{"formula": "hydrogen interstitial (H_i) in the vicinity of the SiO2–4H-SiC(11-20) interface", "case": "z = 4.3 Å into a-SiO2 (z = 0 at interface 1), nearest bonded atoms 1 O at q = +1 and 1 Si at q = -1", "xc": "HSE06 hybrid DFT", "remark": "one site in one model; its rebonding leaves an atom further out short of a bond; the H stays a proton, with its electrons on the stack's own atoms", "net spin magnetic moment in charge state 0 [μ_B]": 1, "distance from the H atom to its nearest bonded neighbor, O, in the 0 charge state [angstrom]": 0.966, "IAO atomic charge of H for the defect in charge state 0 [e]": 0.39, "Hirshfeld spin on the main spin-bearing atom, Si, q = 0 [μ_B]": 0.45}